DFT results

## ZnLa2Mg (P4/mmm, No. 123), Hf_La center, 1 out of 16
PET-OMat-S (machine-learned potential) results
energy of substitution: 1.20 eV

## Sn7Co3 (Im-3m, No. 229), Cd_Sn center (7-fold site), 1 out of 28
PBEsol results
remark: doubtful
energy of substitution: 0.08 eV

## VMg5O6 (C2/m, No. 12), N_O center (site 2 of 2), 1 out of 18
PBEsol results
energy of substitution: 2.87 eV

## LiNbO3-type SnZnO3 (R3c, No. 161), Te_Sn center, 1 out of 8
HSE06 results
energy of substitution: 3.43 eV

## IrNb (Pmma, No. 51), Ta_Nb center (site 1 of 2), 1 out of 12
TM results
remark: doubtful: it includes the strain energy of another functional's geometry
energy of substitution: -0.10 eV

## cinnabar-type HgSe (P3221), Mo substituting for Hg, 1 in 12
MACE-MPA-0 (machine-learned potential) results
remark: doubtful: it includes the strain energy of another functional's geometry
energy of substitution: 0.88 eV

## CrMo3Ta2C6 (P3m1, No. 156), Si_C center (site 1 of 6), 1 out of 24
SCAN+rVV10 results
remark: doubtful: it includes the strain energy of another functional's geometry
energy of substitution: 2.92 eV

## ZnN6 (C2, No. 5), Tl_Zn center, 1 out of 4
PBEsol results
energy of substitution: 2.25 eV

## geikielite (TiMgO3), C_O center, 1 out of 24
PBEsol results
energy of substitution: 9.22 eV

## 2H-MoSe2 (P63/mmc), Ge substituting for Mo, 1 in 8
r²SCAN+D3(BJ)-ATM results
energy of substitution: 4.61 eV

## SnGeSi6 (P3m1, No. 156), As_Ge center, 1 out of 4
PET-MAD-S 1.6 (machine-learned potential) results
energy of substitution: 0.17 eV

## alpha-Sn, Ca_Sn center, 1 out of 32
r²SCAN+D3(BJ) results
energy of substitution: 1.01 eV

## TiCo (Pm-3m), Pd substituting for Co, 1 in 16
PBEsol results
energy of substitution: 0.19 eV

## Pt3RhCa2Si4 (C222, No. 21), Ge_Si center (site 3 of 3), 1 out of 12
HSE06 results
energy of substitution: 0.40 eV

## Ge6Si5C (Pm, No. 6), P_Si center (site 2 of 5), 1 out of 10
LDA results
remark: doubtful: it includes the strain energy of another functional's geometry
energy of substitution: 0.08 eV

## Cd2GeAs4 (Pnma, No. 62), Hg_Cd center, 1 out of 8
PET-MAD-S 1.6 (machine-learned potential) results
energy of substitution: 0.61 eV